Relaxed structures from a DFT study of interstitial O near the interface of amorphous ZrO2 on amorphous Al2O3

They can include metastable forms and reference structures, such as a clean host or a free molecule. Learned potentials proposed many of the starting structures, and made any amorphous part.

A periodic cell (Al52O159Zr40, charge +1, net moment 1 μB), relaxed in r2SCAN:
251
Lattice="11 0 0 0 11 0 0 0 23.5601" pbc="T T T"
O 0.709 4.49 0.104
Zr 0.015 6.522 0.172
Zr 1.105 9.447 0.334
Zr 4.61 2.241 0.434
O 2.316 0.124 0.508
O 9.606 3.072 0.497
O 3.8 5.358 0.498
O 7.001 7.201 0.525
Zr 8.099 1.803 0.812
Zr 4.426 9.977 0.999
O 9.935 8.159 1.07
Zr 7.975 8.861 1.078
O 1.441 7.582 1.411
O 4.333 7.728 1.391
O 8.478 10.92 1.436
O 7.453 4.929 1.548
O 0.841 1.896 1.617
O 6.214 9.743 1.817
Zr 5.38 5.741 1.88
O 4.324 1.042 1.998
O 4.994 3.654 2.021
Zr 0.008 3.749 2.142
O 10.218 5.738 2.096
O 0.648 9.865 2.311
O 6.941 1.659 2.612
O 3.241 9.826 2.638
Zr 2.02 0.566 2.735
O 1.647 4.28 3.023
Zr 10.712 8.02 3.008
Zr 2.955 7.866 3.179
O 8.439 8.963 3.153
Zr 8.342 5.281 3.326
O 6.697 6.655 3.343
O 3.963 6.123 3.374
Zr 7.315 10.791 3.374
O 9.484 3.493 3.54
Zr 5.12 2.391 3.625
O 1.279 6.957 3.928
O 3.219 1.603 4.088
O 6.966 3.961 4.24
O 9.41 6.918 4.317
O 8.911 0.575 4.361
O 0.899 0.73 4.436
Zr 2.611 5.01 4.581
O 6.135 9.573 4.65
O 4.377 3.927 4.722
Zr 7.528 7.902 4.808
O 10.985 8.94 4.889
Zr 8.326 2.474 5.045
O 3.376 8.467 5.061
O 6.386 1.506 5.185
Zr 10.404 10.756 5.549
O 1.738 3.435 5.615
O 7.517 6.063 5.791
Zr 2.235 1.452 5.938
O 8.627 9.313 5.866
Zr 5.832 4.768 5.999
Zr 10.909 7.158 6.077
Zr 4.588 9.572 6.114
O 1.619 5.94 6.205
O 4.058 0.494 6.279
O 10.04 1.953 6.266
O 10.201 5.178 6.268
O 4.201 5.978 6.486
O 7.728 3.467 6.714
O 6.316 8.189 6.692
O 1.276 10.857 6.76
O 4.862 3.301 7.21
Zr 0.744 4.164 7.238
Zr 5.75 1.455 7.449
O 1.116 8.123 7.443
O 7.799 0.824 7.647
Zr 8.529 5.254 7.577
O 9.938 10.499 7.627
Zr 2.889 6.917 7.72
O 9.498 7.239 7.746
Zr 7.857 9.735 7.668
O 5.824 10.361 7.833
O 1.581 2.349 7.901
O 3.741 8.807 7.938
O 6.459 5.277 7.995
O 6.534 7.78 7.956
Zr 9.589 1.642 8.253
O 10.023 3.767 8.435
Zr 0.779 9.888 8.488
O 1.554 5.484 8.582
O 4.021 1.028 8.873
Zr 5.097 4.243 9.06
O 6.198 2.455 9.224
O 0.052 0.785 9.532
O 4.126 6.098 9.453
O 8.591 5.586 9.62
O 8.472 9.347 9.55
Zr 4.342 10.085 9.553
Zr 2.263 1.797 9.788
O 3.219 3.668 9.801
O 2.229 10.463 9.826
Zr 9.513 7.443 9.944
O 8.953 2.186 10.13
O 0.1 8.734 10.067
O 5.808 8.549 10.208
O 2.324 7.443 10.314
Zr 2.123 5.36 10.534
O 5.913 0.001 10.609
O 0.829 3.723 10.65
Zr 9.609 4.063 10.652
Zr 5.665 1.915 11.128
O 5.609 4.063 11.094
O 10.691 6.084 11.112
Zr 4.497 7.305 11.121
Zr 7.324 9.646 11.23
O 3.743 1.583 11.444
Zr 10.206 0.865 11.478
O 3.706 9.172 11.469
O 8.478 7.866 11.621
Zr 1.589 8.976 11.611
O 1.319 1.449 11.764
O 8.233 0.374 11.962
O 8.262 4.469 12.173
O 3.276 5.93 12.218
O 6.195 6.583 12.225
O 10.199 2.738 12.293
Al 6.538 4.85 12.306
O 10.961 10.123 12.311
Al 0.91 3.18 12.378
Al 2.77 1.227 12.915
Al 10.802 6.296 12.896
O 6.489 2.126 12.963
O 1.162 7.475 13.041
Al 7.578 7.365 13.141
O 0.725 4.8 13.209
O 6.985 9.121 13.191
O 2.131 10.475 13.41
Al 8.13 1.357 13.549
O 2.256 2.907 13.547
O 9.134 6.329 13.703
O 4.273 0.643 13.826
Al 2.778 6.594 13.826
O 9.831 0.754 13.877
O 6.633 4.635 14.065
O 3.59 8.195 14.128
Al 0.334 10.69 14.077
Al 8.421 4.568 14.162
Al 5.636 1.539 14.424
Al 3.604 10.02 14.436
O 8.661 2.837 14.483
O 7.044 0.479 14.746
O 4.397 5.87 14.671
Al 1.55 4.087 14.847
O 6.794 7.324 14.915
Al 6.87 9.71 14.864
O 0.872 1.209 15.079
Al 10.239 2.132 15.106
Al 4.933 7.539 15.19
Al 5.41 4.618 15.32
O 1.962 5.833 15.262
O 10.829 9.648 15.408
O 10.849 3.844 15.49
O 5.199 9.499 15.455
O 5.227 2.821 15.58
O 8.241 9.18 15.842
O 8.434 5.215 15.977
O 3.072 10.792 15.957
Al 8.216 7.31 16.092
Al 2.198 1.333 16.229
O 2.403 3.191 16.174
O 9.99 7.08 16.387
O 9.655 1.226 16.517
Al 10.248 5.19 16.616
Al 9.334 10.424 16.552
Al 0.061 8.455 16.689
O 4.322 7.361 16.85
Al 2.261 6.251 17.002
O 5.852 4.893 17.07
Al 4.348 10.298 17.183
Al 5.501 2.405 17.347
O 1.629 7.92 17.343
O 5.295 0.73 17.47
Al 7.641 4.665 17.515
O 7.245 2.852 17.558
O 0.712 5.511 17.557
O 7.363 7.153 17.676
Al 8.516 1.661 17.756
O 10.346 9.684 17.827
O 8.026 10.981 17.812
O 2.455 1.538 17.939
Al 2.514 3.382 17.966
Al 5.618 7.619 17.994
O 9.566 4.369 18.111
O 3.176 5.178 18.092
O 5.537 9.34 18.207
O 2.973 10.066 18.4
O 4.378 3.153 18.583
Al 4.886 4.972 18.63
Al 2.122 8.656 18.877
Al 6.886 10.238 18.887
O 1.137 3.543 19.134
Al 0.123 5.05 19.227
O 9.132 2.044 19.336
O 7.602 5.117 19.266
Al 2.654 0.502 19.442
O 5.314 6.576 19.354
Al 10.668 10.362 19.432
Al 8.012 6.959 19.452
O 0.827 0.619 19.738
O 9.74 6.848 19.661
O 7.656 8.841 19.694
Al 8.79 3.825 19.775
O 0.675 8.979 19.861
O 1.096 6.22 20.216
O 3.034 7.901 20.159
O 6.678 0.415 20.275
Al 0.95 2.295 20.371
O 5.315 4.413 20.432
O 2.706 1.992 20.475
Al 3.939 3.201 20.57
Al 10.995 7.55 20.622
O 9.42 10.763 20.589
Al 8.242 1.264 20.717
O 10.228 4.229 20.736
O 3.72 10.636 20.764
O 7.806 3.021 21.05
Al 2.675 6.294 21
Al 5.74 6.055 21.129
O 7.274 6.955 21.183
O 2.954 4.521 21.344
Al 3.945 8.891 21.345
Al 5.253 0.289 21.441
Al 7.221 8.693 21.396
O 5.027 2.211 21.593
O 5.635 9.359 21.698
Al 6.343 3.443 21.828
O 4.353 6.932 21.893
O 0.403 2.382 22.079
O 0.057 8.068 22.336
Al 9.47 10.606 22.338
O 8.416 0.997 22.5
Al 10.316 3.835 22.533
O 6.369 5.052 22.557
O 8.344 9.274 22.625
O 1.987 6.376 22.71
O 9.387 5.493 22.932
O 3.108 8.878 23.026
Al 2.477 4.529 23.11
O 0.01 10.932 23.081
O 5.11 0.35 23.23
Al 1.25 1.508 23.446
O 2.734 2.757 23.43
O 6.546 2.704 23.503
Al 7.716 5.699 23.481
Al 3.467 7.075 23.508

A periodic cell (Al52O159Zr40, charge -2), relaxed in r2SCAN:
251
Lattice="11 0 0 0 11 0 0 0 23.5601" pbc="T T T"
Al 3.3 7.134 0.11
O 0.731 4.497 0.172
Zr 0.049 6.55 0.195
Zr 4.651 2.223 0.413
Zr 1.13 9.463 0.417
O 9.611 3.087 0.523
O 7.168 7.263 0.491
O 2.348 0.136 0.616
O 3.748 5.402 0.557
Zr 8.145 1.771 0.811
O 8.881 10.884 0.946
O 10.16 8.276 1.094
Zr 8.097 8.928 1.059
Zr 4.536 9.97 1.084
O 1.724 7.532 1.281
O 4.435 7.768 1.425
O 7.428 4.976 1.607
O 0.879 1.932 1.67
O 6.418 9.9 1.767
Zr 5.331 5.761 1.933
O 4.396 1.047 2.002
O 5.011 3.634 1.98
O 10.24 5.85 2.143
Zr 0.051 3.798 2.198
O 0.822 9.771 2.447
O 7.038 1.52 2.552
O 3.391 9.864 2.743
Zr 2.118 0.589 2.796
Zr 10.653 7.996 3.131
O 8.522 8.962 3.112
O 1.607 4.3 3.183
Zr 2.982 7.926 3.306
Zr 8.286 5.302 3.428
O 3.921 6.135 3.391
O 6.643 6.678 3.389
Zr 5.207 2.373 3.579
O 9.503 3.578 3.569
Zr 7.356 10.715 3.632
O 1.281 7.005 3.966
O 9.132 0.68 4.08
O 3.309 1.619 4.119
O 6.921 3.841 4.175
O 9.374 6.925 4.411
O 1.014 0.761 4.492
O 5.99 9.441 4.455
O 4.381 3.903 4.644
Zr 2.642 5.032 4.751
Zr 7.45 7.884 4.909
O 6.548 1.289 5.045
Zr 8.384 2.424 4.958
O 10.866 8.909 5.019
O 3.399 8.388 5.205
Zr 10.424 10.829 5.493
O 8.361 9.757 5.579
O 7.542 5.877 5.659
O 1.814 3.479 5.804
Zr 2.367 1.48 6.026
Zr 5.804 4.698 5.971
O 9.962 1.822 6.242
Zr 10.86 7.123 6.224
Zr 4.76 9.464 6.211
O 4.164 0.429 6.262
O 10.234 5.15 6.332
O 4.207 5.925 6.39
O 1.626 5.967 6.375
O 7.725 3.341 6.654
O 6.509 8.251 6.671
O 1.311 10.937 6.823
O 4.752 3.202 7.117
Zr 5.743 1.412 7.528
Zr 0.834 4.265 7.525
Zr 8.478 5.121 7.517
O 1.15 8.161 7.451
O 9.932 10.395 7.534
O 9.229 7.422 7.562
Zr 7.822 9.649 7.578
O 7.78 0.776 7.751
Zr 2.986 6.973 7.759
O 6.433 5.119 7.903
O 5.858 10.329 7.902
O 1.583 2.342 8.003
O 3.805 8.835 7.998
Zr 9.547 1.565 8.25
O 9.951 3.639 8.394
Zr 0.749 9.859 8.445
O 2.557 4.994 8.623
O 4.018 0.93 8.831
O 0.223 5.95 8.833
Zr 4.812 4.312 8.954
O 6.106 2.536 9.169
O 4.566 6.321 9.285
O 10.958 0.685 9.55
O 8.447 9.26 9.475
O 8.54 5.553 9.552
Zr 4.368 10.091 9.71
Zr 2.251 1.648 9.813
Zr 9.518 7.381 9.811
O 2.165 10.404 9.85
O 2.423 7.46 9.938
O 0.1 8.666 10.091
O 8.946 2.171 10.16
O 3.582 3.114 10.176
O 5.808 8.624 10.281
Zr 1.562 5.719 10.38
O 0.882 3.721 10.544
O 6 0.123 10.566
Zr 9.577 4.053 10.588
Zr 5.335 2.046 10.973
O 5.607 4.214 10.988
Zr 4.535 7.182 11.053
O 10.575 6.048 11.235
Zr 7.345 9.676 11.16
O 3.682 0.943 11.44
Zr 10.175 0.928 11.486
O 3.636 9.027 11.497
O 8.497 7.847 11.559
Zr 1.551 9.047 11.579
O 1.292 1.474 11.771
O 8.259 0.369 11.968
O 3.095 6.049 12.081
O 8.271 4.488 12.168
Al 6.55 4.853 12.246
O 6.2 6.59 12.231
O 10.245 2.825 12.269
Al 0.974 3.248 12.294
O 10.947 10.154 12.305
O 6.34 2.13 12.842
Al 2.709 1.155 12.919
Al 10.745 6.309 12.973
O 1.088 7.504 12.983
Al 7.584 7.397 13.074
O 0.737 4.829 13.217
O 7.014 9.138 13.156
O 2.074 10.435 13.427
Al 8.041 1.377 13.477
O 2.289 2.92 13.494
O 9.093 6.361 13.748
Al 2.716 6.609 13.753
O 9.797 0.786 13.855
O 4.144 0.687 13.964
O 6.61 4.641 14.025
Al 8.387 4.575 14.124
Al 0.284 10.696 14.068
O 3.502 8.191 14.178
Al 5.568 1.581 14.349
O 8.605 2.841 14.431
Al 3.539 10.001 14.465
O 4.365 5.872 14.596
O 6.972 0.509 14.681
Al 1.543 4.083 14.812
Al 6.838 9.729 14.815
O 6.756 7.341 14.897
O 0.857 1.218 15.047
Al 10.2 2.147 15.05
O 1.945 5.845 15.239
Al 4.894 7.539 15.153
Al 5.389 4.64 15.273
O 5.167 9.504 15.42
O 10.792 9.665 15.425
O 5.21 2.853 15.545
O 10.823 3.849 15.457
O 8.207 9.21 15.819
O 8.422 5.209 15.959
O 2.972 10.71 16
Al 8.188 7.33 16.051
Al 2.177 1.31 16.215
O 2.374 3.177 16.156
O 9.964 7.101 16.393
O 9.628 1.242 16.476
Al 9.313 10.438 16.546
Al 10.231 5.189 16.6
Al 0.033 8.48 16.724
O 4.301 7.355 16.825
O 5.831 4.913 17.036
Al 2.25 6.262 16.977
Al 4.314 10.289 17.176
Al 5.479 2.411 17.301
O 5.234 0.744 17.404
O 1.606 7.927 17.36
O 7.223 2.855 17.519
Al 7.612 4.664 17.478
O 0.701 5.51 17.532
O 7.346 7.169 17.646
Al 8.502 1.676 17.726
O 7.992 0.003 17.78
O 2.446 1.531 17.929
O 10.32 9.725 17.853
Al 2.507 3.375 17.952
Al 5.6 7.617 17.968
O 9.573 4.356 18.091
O 3.168 5.17 18.051
O 5.537 9.344 18.176
O 2.974 10.057 18.43
O 4.385 3.161 18.566
Al 4.875 4.979 18.616
Al 2.108 8.655 18.905
Al 6.893 10.223 18.874
O 1.138 3.544 19.132
Al 0.126 5.055 19.216
O 7.6 5.126 19.21
O 9.143 2.042 19.293
O 5.279 6.587 19.333
Al 8.014 6.955 19.415
Al 2.654 0.5 19.456
Al 10.643 10.378 19.501
O 9.748 6.815 19.64
Al 8.792 3.831 19.744
O 7.703 8.849 19.655
O 0.834 0.628 19.758
O 0.648 8.972 19.86
O 6.671 0.415 20.232
O 1.122 6.223 20.179
O 3.027 7.918 20.188
Al 0.963 2.308 20.394
O 5.31 4.439 20.434
O 2.724 2.004 20.459
Al 3.957 3.21 20.58
Al 10.994 7.528 20.624
Al 8.25 1.262 20.676
O 10.222 4.219 20.739
O 9.437 10.806 20.681
O 3.72 10.637 20.781
O 7.754 3.034 20.944
Al 2.69 6.304 21.025
O 7.254 6.96 21.112
Al 5.713 6.082 21.156
Al 5.269 0.269 21.432
O 2.965 4.515 21.354
Al 7.265 8.693 21.367
Al 3.955 8.874 21.398
O 5.046 2.217 21.594
O 5.666 9.354 21.641
Al 6.367 3.457 21.836
O 4.324 6.943 21.936
O 0.447 2.426 22.11
O 0.06 8.018 22.324
O 8.374 1.117 22.432
Al 9.43 10.711 22.547
Al 10.336 3.849 22.569
O 6.402 5.077 22.562
O 8.396 9.253 22.559
O 1.958 6.338 22.676
O 9.416 5.486 22.962
O 0.134 10.957 23.022
Al 2.488 4.535 23.129
O 3.127 8.92 23.062
O 5.114 0.32 23.219
O 2.767 2.759 23.44
Al 1.27 1.502 23.493
O 6.58 2.72 23.499
Al 7.744 5.692 23.542

A periodic cell (Al52O159Zr40, charge -2), relaxed in r2SCAN:
251
Lattice="11 0 0 0 11 0 0 0 23.5601" pbc="T T T"
Al 7.691 5.667 0.035
O 0.657 4.484 0.083
Zr 10.996 6.539 0.143
Al 3.242 7.117 0.067
Zr 1.109 9.442 0.408
Zr 4.609 2.305 0.47
O 9.563 3.064 0.499
O 3.696 5.391 0.531
O 2.295 0.142 0.557
O 7.069 7.227 0.567
Zr 8.082 1.74 0.844
Zr 4.515 9.965 0.986
O 10.099 8.282 1.057
Zr 8.027 8.915 1.099
O 1.667 7.496 1.2
O 4.391 7.79 1.329
O 8.644 10.9 1.331
O 0.804 1.895 1.653
O 7.398 4.961 1.664
O 6.319 9.838 1.804
Zr 5.28 5.864 1.932
O 4.312 1.137 2.001
O 5.002 3.711 2.032
Zr 10.895 3.759 2.101
O 10.218 5.844 2.086
O 0.892 9.639 2.45
O 6.92 1.583 2.567
O 3.394 9.931 2.61
Zr 2.179 0.645 2.756
O 1.601 4.253 2.85
Zr 10.566 7.943 3.075
O 8.487 8.885 3.129
Zr 2.823 8.072 3.248
O 3.787 6.287 3.319
Zr 8.187 5.256 3.51
O 6.547 6.629 3.474
O 9.467 3.565 3.59
Zr 7.361 10.759 3.583
Zr 5.231 2.502 3.674
O 1.185 6.934 3.902
O 9.122 0.703 4.113
O 3.366 1.687 4.14
O 6.921 3.813 4.35
O 1.074 0.669 4.428
Zr 2.464 5.008 4.414
O 9.35 6.863 4.399
O 6.039 9.416 4.524
O 4.329 4.178 4.598
Zr 7.494 7.906 4.926
O 3.18 8.795 5.011
O 10.881 8.878 4.962
O 6.59 1.25 5.052
Zr 8.403 2.411 5.062
O 1.752 3.397 5.537
Zr 10.451 10.8 5.492
O 8.454 9.735 5.584
O 7.533 5.87 5.704
Zr 2.382 1.381 5.974
Zr 5.519 5.112 6.028
Zr 10.987 7.139 6.123
O 10.168 1.808 6.202
O 1.739 5.951 6.167
O 4.527 6.94 6.221
Zr 4.75 9.169 6.224
O 4.141 0.314 6.29
O 10.329 5.171 6.32
O 6.708 8.232 6.749
O 5.251 3.126 6.812
O 1.314 10.844 6.764
O 8.189 3.259 6.888
Zr 0.934 4.167 7.252
Zr 5.696 1.305 7.391
O 3.766 4.907 7.374
Zr 8.546 5.187 7.494
O 1.16 8.074 7.494
O 7.756 0.785 7.614
O 9.441 7.319 7.648
Zr 7.866 9.698 7.578
O 9.95 10.432 7.566
Zr 3.004 6.814 7.731
O 1.756 2.338 7.859
O 6.47 5.225 7.932
O 5.831 10.228 7.924
Zr 9.492 1.729 8.148
O 3.711 8.753 8.082
Zr 0.777 9.861 8.433
O 10.223 3.731 8.465
O 1.482 5.559 8.656
O 3.976 0.979 8.873
Zr 4.993 4.202 8.872
O 6.064 2.421 9.145
O 0.04 0.846 9.461
O 8.644 5.558 9.53
O 8.422 9.283 9.508
O 4.126 6.092 9.584
Zr 4.33 10.049 9.581
Zr 2.237 1.748 9.784
O 3.203 3.608 9.884
Zr 9.502 7.437 9.9
O 2.178 10.433 9.869
O 8.892 2.217 10.075
O 0.071 8.734 10.057
O 5.784 8.508 10.241
Zr 2.141 5.327 10.548
O 2.3 7.421 10.467
O 5.906 0.006 10.641
Zr 9.633 4.051 10.597
O 0.813 3.727 10.697
Zr 5.58 1.953 11.047
O 5.619 4.068 11.019
O 10.652 6.09 11.127
Zr 4.47 7.299 11.197
Zr 7.304 9.624 11.181
Zr 10.201 0.837 11.381
O 3.691 1.516 11.449
O 3.695 9.193 11.521
O 8.459 7.834 11.592
Zr 1.577 8.984 11.589
O 1.271 1.427 11.778
O 8.266 0.337 11.93
O 8.268 4.491 12.157
Al 6.534 4.831 12.246
O 10.145 2.681 12.258
O 3.247 5.882 12.29
O 6.179 6.566 12.253
O 10.924 10.121 12.309
Al 0.85 3.155 12.393
Al 2.726 1.21 12.916
O 6.476 2.105 12.893
Al 10.773 6.294 12.894
Al 7.57 7.358 13.119
O 1.126 7.466 13.098
O 6.987 9.108 13.177
O 0.629 4.763 13.252
O 2.095 10.471 13.426
Al 8.128 1.352 13.484
O 2.21 2.894 13.551
O 9.105 6.344 13.721
O 4.232 0.656 13.848
Al 2.719 6.606 13.84
O 9.784 0.724 13.929
O 6.609 4.616 14.027
Al 8.397 4.564 14.11
O 3.567 8.191 14.147
Al 0.291 10.681 14.061
Al 5.63 1.55 14.365
Al 3.578 10.019 14.428
O 8.644 2.837 14.457
O 7.025 0.485 14.705
O 4.375 5.875 14.715
Al 1.511 4.068 14.849
Al 6.859 9.716 14.834
O 6.769 7.319 14.92
O 0.844 1.196 15.089
Al 10.201 2.112 15.111
Al 4.916 7.538 15.198
Al 5.408 4.62 15.298
O 1.935 5.809 15.271
O 5.189 9.507 15.446
O 10.809 9.641 15.415
O 5.225 2.821 15.549
O 10.827 3.808 15.526
O 8.22 9.184 15.833
O 8.412 5.203 15.968
O 3.043 10.769 15.96
Al 8.19 7.308 16.082
Al 2.18 1.317 16.224
O 2.39 3.176 16.174
O 9.962 7.073 16.399
O 9.639 1.225 16.539
Al 9.32 10.424 16.538
Al 10.219 5.172 16.609
Al 0.035 8.449 16.694
O 4.305 7.392 16.864
Al 2.231 6.231 17.002
O 5.839 4.881 17.063
Al 4.339 10.29 17.167
Al 5.481 2.409 17.317
O 1.605 7.903 17.337
O 5.257 0.74 17.446
O 7.226 2.838 17.542
Al 7.624 4.645 17.5
O 0.689 5.484 17.544
O 7.34 7.167 17.675
Al 8.491 1.649 17.765
O 10.322 9.688 17.829
O 8 10.973 17.808
O 2.452 1.525 17.936
Al 2.51 3.366 17.967
Al 5.6 7.631 18.006
O 9.55 4.348 18.105
O 3.168 5.168 18.082
O 5.532 9.354 18.21
O 2.963 10.054 18.389
O 4.379 3.156 18.582
Al 4.884 4.976 18.636
Al 2.117 8.642 18.869
Al 6.885 10.228 18.907
O 1.127 3.519 19.135
Al 0.116 5.027 19.215
O 7.583 5.107 19.24
O 9.106 2.044 19.337
Al 2.663 0.486 19.442
O 5.292 6.581 19.356
Al 10.662 10.356 19.442
Al 7.98 6.947 19.452
O 9.712 6.834 19.638
O 0.834 0.607 19.741
O 7.647 8.838 19.71
Al 8.775 3.83 19.773
O 0.663 8.964 19.836
O 1.108 6.225 20.136
O 3.035 7.904 20.145
O 6.67 0.412 20.275
Al 0.964 2.278 20.389
O 5.314 4.431 20.446
O 2.719 1.982 20.466
Al 3.949 3.2 20.573
Al 10.983 7.526 20.587
O 9.425 10.772 20.601
Al 8.233 1.264 20.728
O 10.215 4.245 20.73
O 3.734 10.624 20.748
Al 2.672 6.29 20.985
O 7.804 3.037 21.055
Al 5.689 6.069 21.186
O 7.23 6.947 21.163
O 2.946 4.504 21.324
Al 7.213 8.678 21.419
Al 3.931 8.864 21.378
Al 5.245 0.299 21.454
O 5.046 2.219 21.57
O 5.627 9.355 21.735
Al 6.349 3.455 21.857
O 4.288 6.937 21.921
O 0.381 2.377 22.081
O 10.993 8.028 22.282
Al 9.466 10.611 22.37
O 8.394 0.995 22.487
Al 10.277 3.836 22.532
O 6.349 5.066 22.601
O 1.909 6.325 22.617
O 8.358 9.258 22.608
O 9.337 5.468 22.954
O 3.051 8.914 23.001
Al 2.436 4.532 23.101
O 0.028 10.922 23.079
O 5.1 0.393 23.229
O 2.713 2.762 23.427
Al 1.221 1.502 23.485
O 6.555 2.71 23.509
